Formula & System & Theory & Remark & Surface energy (mean of both faces, relative to the crystal and free H2O at 0 K) [J/m²] & Energy change from the bare film (per H2O taken up, negative if favorable) [eV] \\
\hline
m-Hf0.5Zr0.5O2 (-101) slab in vacuum (P21/c, 8 cation layers) & Hf/Zr in alternate layers, double-sided adsorption, 3 H2O per side, cell area 35 Å² & r²SCAN on r²SCAN+rVV10 geometries & the same calculation in r2SCAN+rVV10 missed its lab check & -0.32 & -1.344 \\